Calculated properties

PBE predicts that AlInPAs (Cm) has a mixing energy relative to Al<sub>2</sub>PAs and In<sub>2</sub>PAs in the Cm structure of 4.656 meV/atom.

PW91 predicts that Al<sub>5</sub>InP<sub>3</sub>As<sub>3</sub> (P1) (remark: doubtful: it includes the strain energy of another functional's geometry) has a mixing energy relative to Al<sub>2</sub>PAs and In<sub>2</sub>PAs in the Cm structure of 7.924 meV/atom.